Computed values

potassium tin arsenide (K2SnAs2) (No. 72) by r2SCAN+rVV10 => mass density 3.48 g/cm³, formation energy with respect to competing phases 14 meV atom⁻¹, crystal binding energy relative to isolated atoms 2.82 eV/atom